[PW91] rhombohedral ordered PbS0.75Se0.25 (R-3m, No. 166): calculated lowest direct band-gap energy E_dir = 0.358 eV
[DFT (PBEsol)] rhombohedral scandium aluminate (R32, No. 155), under an applied pressure of 8 GPa: calculated lowest direct band-gap energy E_dir = 4.552 eV